* Cs2AlHF4 in P4/mmm: HSE06+BSE E_b (lowest direct exciton) 1.327 eV, first bright exciton energy E_X 5.031 eV, n(589 nm) with excitonic effects 1.553
* AgBrCl in Cm, nanosheet, 4L: r2SCAN+D3(BJ) energy of cleavage 0.27 J/m^2
* Sr2TiO3F2 in P4/nmm, vanadium on the Ti site, with 25% vanadium: DFT (PBEsol) cell spin magnetic moment 0.920 μ_B, maximum atom-resolved spin moment 0.658 μ_B
* CuAg3Cd2Ge2Te8 in C2: WC (remark: doubtful: it includes the strain energy of another functional's geometry) ΔE_mix vs. I-42m Cu2CdGeTe4 and I-42m Ag2CdGeTe4 1.226 meV/atom
* PtAu3, (11-20) film, about 7 Å thick ({110} on the underlying cubic axes), with Pd for the outermost Au: HSE06 hybrid DFT calculated E_g 0.00 eV
* TiAl2 in P63/mmc, (10-10) surface, 13.2 Å film: BEEF-vdW work function Φ 4.25 eV
* CaCrP2O7 in P-1, neutral O vacancy (site 1 of 7), 44 atoms per supercell: HSE06 hybrid DFT (remark: not the ground state) calculated maximum gap around the Fermi energy 3.745 eV, calculated occupied-unoccupied gap 3.745 eV, cell spin magnetic moment 16 μ_B, maximum atom-resolved spin moment 3.334 μ_B
* TiAl8 in I4/mmm, (110) surface plane, 12.2 Å slab: DFT (PBEsol) work function Φ 4.16 eV
* AgCuZnSiTe4 in I-4: HSE06 hybrid DFT calculated maximum gap around the Fermi energy 0.960 eV, calculated occupied-unoccupied gap 0.960 eV
* Cs2BeO2 in C2/m, (010) surface, 11.7 Å film: DFT (PBEsol) valence band maximum below the vacuum level 3.13 eV
* Ta2Ni3Al in P63/mmc: MACE-MPA-0 (machine-learned potential) K_0 187 GPa
* LaH2Cl in R-3m, nanosheet, 2L: HSE06+D3 calculated smallest valence-to-conduction band gap at the same k-point 3.543 eV
* Y10Ga3As3 in P-62m, Hf substituting for Y (8-fold site), 5% Hf: HSE06 hybrid DFT density of states within about 0.4 eV of the Fermi energy 0.467 states/eV per atom
* Cs5AuO2Se in P4/mmm, Zn on the Au site, 1/4 substitution: DSH calculated maximum gap around the Fermi energy 2.568 eV, maximum atom-resolved spin moment 0.021 μ_B
* IrNi3 in P4/mmm, (110) surface, 7.3 Å film: HSE06 hybrid DFT calculated E_g 0.00 eV
* Co2NiAgAl4 in Cmmm: PET-OMat-S (machine-learned potential) lowest q = 0 optical phonon frequency ν_opt (minus sign if imaginary) 98.93 cm^-1
* TaW3S4Se4 in Pm, Bi on the W site (site 3 of 3), 1/6 substitution: GAM (remark: doubtful: it includes the strain energy of another functional's geometry) substitution energy E_sub 4.56 eV
* YRh4NiGa2 in P4/mmm: r2SCAN meta-GGA unit cell dimension a 4.316 Å, c-axis length 6.298 Å
* ordered La3AsSe0.5S1.5 in C2/m, neutral La vacancy (next to 2 As, 3 S and 1 Se), 36-atom cell, chemical potentials of the pure elements: DFT (PBEsol) ΔE_f 3.51 eV
* TaNi7As2 in I4/mmm, neutral antisite Ta on the Ni sublattice (12-fold site), 50 atoms per supercell: HSE06 hybrid DFT density of states within about 0.4 eV of the Fermi energy 0.432 states/eV per atom
* TeSe in P212121, (010) surface, 16.4 Å film: DFT (PBEsol) (remark: doubtful) density of states within about 0.2 eV of the Fermi energy 0.319 states/eV per atom
* diarsenic pentasulfide (As2S5) in Fdd2, Te on the S site (next to 2 As), with 3.33% tellurium: DD-RSH-CAM+SOC calculated maximum gap around the Fermi energy 3.659 eV, calculated occupied-unoccupied gap 3.659 eV; vs measured: undoped As2S5 (amorphous): optical gap 2.2 eV (optical absorption edge)
* ScNi2B in P3212, Pt substituting for Ni, 1 in 18: r2SCAN+rVV10 substitution energy E_sub -0.82 eV
* Na6H2ClF3 in Cm: DFT (PBEsol) direction-averaged optical dielectric constant 2.421, mean long-wavelength refractive index 1.556